| Crystal | Space group | Case | Theory | Lattice thermal conductivity (k_L) [W/mK] | Lattice thermal conductivity κ_pure of isotopically pure material [W/mK] | κ_L at 100 nm grain size [W/mK] | Thermal diffusivity due to phonons [mm²/s] | Volumetric heat capacity at constant volume [MJ/(m³ K)] | Mode-heat-capacity-weighted average anharmonic linewidth as a percentage of frequency |
|---|---|---|---|---|---|---|---|---|---|
| BiAlO3 | Pcca | at 300 K | DFT (r2SCAN) | 4.4 | 4.4 | 3.3 | 1.9 | 2.32 | 2.1 |